When an O atom (bonded to 3 In; to 4 In without the defect; 3.92 Å from the defect) at an O vacancy with one H 2.7 Å away (charge -1; as H on metal; the missing O was bonded to 2 In and 1 Ga; the metals nearest to the vacant site are In at 1.5 Å, Ga at 1.7 Å, In at 2.9 Å, Zn at 3.2 Å and In at 3.3 Å) in a-InGaZnO (In:Ga:Zn = 3:1:1) is calculated with r²SCAN (remark: not checked against measurements; a learned potential made the glass; metals trap two of the electrons, and in HSE06 such forms are almost never as stable as charge +1; includes a lasting rearrangement of the glass; without the cell's charged background, about 0.2 eV higher per unit of positive charge; with the core hole its sign may differ), the initial-state O 1s binding-energy shift (relative to its element's mean in the defect-free film) is -0.16 eV and the initial-state O 1s binding-energy shift (relative to the same atom without the defect) is -0.57 eV.

When an O atom (bonded to 1 Ga and 3 Zn; 3.60 Å from the defect) at interstitial H (charge -1; as a hydroxyl; nearest metals Zn at 2.2 Å, Ga at 2.5 Å, Zn at 2.5 Å, Zn at 2.7 Å and Ga at 3.0 Å) in non-crystalline Ga-Zn oxide of metal composition Ga:Zn = 1:1 is calculated with r²SCAN (remark: such values missed their lab check; a learned potential made the glass; metals trap two of the electrons), the quadrupole coupling C_Q of ¹⁷O is 4.30 MHz and the field-gradient asymmetry η is 0.41.